Computed values

CdI2-type hafnium diselenide, -1.5% equibiaxial strain in (0001) by DFT-LDA (remark: without LO-TO splitting) → highest optical phonon frequency at Γ 226 cm-1
willemite-II silicon nitride, -0.5% equibiaxial strain in (111) by GGA-PBE → lattice parameter along the a axis 6.471 Å, density 3.439 g/cm^3, mean nearest-neighbour (NN) spacing 1.750 Å, shortest bond length from Si to its first coordination sphere 1.749 Å, largest Si–ligand distance in the first coordination shell 1.754 Å, out-of-plane strain ε⊥ for the (111) orientation 0.214 % [observed: unstrained Si3N4 (β, P63/m): density 3200 kg/m³]